Calculated properties

When H2O adsorbed on a full inhibitor layer of pyrrole (bound by pyrrole + OH* → C4H4N* + H2O; 3.3 per nm²) on amorphous HfO2 with 6.7 OH per nm² (1.19 nm² cell) is calculated with r2SCAN+rVV10 (remark: one patch of a glass that a learned potential made), the Δμ per cell on adsorption (positive for positive end outward) is 0.25 e Å, the vibrational zero-point term in the adsorption energy is 0.11 eV and the molar entropy of adsorption (harmonic) at 250 °C and 1 bar is -151 J/(mol K).
We ran HSE06-D3(BJ)//r2SCAN+rVV10 on tricarbonyl(trimethylenemethane)ruthenium adsorbed on a full inhibitor layer of aniline (bound by aniline + OH* → C6H6N* + H2O; 2.3 per nm²) on hydroxylated m-ZrO2(-111) surface (4.5 bridging OH/nm²) (1.33 nm² of surface per supercell) (remark: not checked against measurements) and found that its molecular ΔE_ads (negative for binding) is -0.90 eV.
We ran r2SCAN+rVV10 on the reaction [C5H7O2]* + Hf(MeCp)2Me(OMe) → Me* + [C5H7O2]Hf(MeCp)2(OMe)* (Hf(MeCp)2Me(OMe) = methoxo(methyl)bis(methylcyclopentadienyl)hafnium) at a full inhibitor layer of acetylacetone (enol) (bound by Hacac → C5H7O2* + ½ H2; 2.7 per nm²) on Cu(111) (clean surface) (1.48 nm² of surface per supercell) (remark: not checked against measurements; a product has no bond to the surface, and might desorb) and found that its reaction energy before product desorption, relative to the separated reactants is -1.48 eV.
When an O atom (bonded to C and Si, and to Si of the surface) of intact adsorbed SiMe3(OMe) on dehydrated amorphous SiO2 with strained, exposed Si sites and 1.4 free OH/nm² (adsorption density 0.69 nm⁻²) is calculated with HSE06 ΔSCF on r2SCAN+rVV10 geometries (remark: its lab check passed, but had no case like this; one small patch, and a learned potential made the glass; the surface is metastable, as it has a lower form), the O 1s binding energy (referenced to the vacuum level of the adsorbate-free surface, calibrated to one measured line) is 540.05 eV and the O 1s binding energy shift relative to the substrate peak is 1.89 eV.